Simulation summary

bare Si(100)-p(2×2) surface with asymmetric dimers, one impact of a neutral 25 eV Kr atom, incidence along the surface normal, impact parameter 1.79 Å with respect to first-layer Si and 0.84 Å with respect to Si at 1.4 Å depth, surface temperature 0 K, depth counted downward from the top host atom by r2SCAN molecular dynamics (remark: one trajectory, not a mean) => slab kinetic energy at 461.9 fs 6.72 eV